First-principles data

According to DFT (LDA), trigonal Cd3HgMg2S3Te3 in P31m has a formation energy of -0.62 eV per atom.
According to hybrid DFT (HSE06), In2BAl2Sb5 in Imm2 has a calculated band gap of 0.59 eV.
At the DFT (r2SCAN) level, InAgRb2Cl6 double perovskite (remark: without LO-TO splitting) shows a highest zone-center phonon of 296 cm⁻¹.
At the DFT (PBEsol) level, orthorhombic NiAuIn intermetallic in Imma shows a phonon-limited resistivity at 300 K of 33.0 μΩ cm.
According to DFT (LDA), monoclinic In3AlGaBAs6 in Cm has a calculated band gap of 0.00 eV.
At the DFT (PBEsol) level, tetragonal calcium scandium aluminum oxide (CaSc2AlO) in P4/mmm shows a phonon-limited resistivity at 300 K of 27.6 μΩ cm.
According to PET-MAD-S 1.6 (machine-learned potential), trigonal cesium lithium mercury fluoride (CsLiHgF6) in P3m1 has a volume of 19.3 Å³ per atom.
At the DFT (PBEsol) level, alpha-silver gallium oxide shows a median energy of the optical transitions of 4.863 eV.